MgZnO2 (space group #26), Ga_Mg, alloy with an ordered atomic arrangement by HSE06 -> shortest Ga–O bond length, q = +1 1.86 Å, off-center displacement of Ga (charge state +1) 0.01 Å
ferroelectric SrBi2Ta2O9, Ga_Ta by DD-RSH-CAM -> shortest Ga–O bond length, q = +2 1.85 Å, off-center displacement of Ga (charge state +2) 0.30 Å, shortest Ga–O bond length, q = +1 1.83 Å, off-center displacement of Ga (charge state +1) 0.41 Å, shortest Ga–O bond length, q = -2 1.92 Å, off-center displacement of Ga (charge state -2) 0.03 Å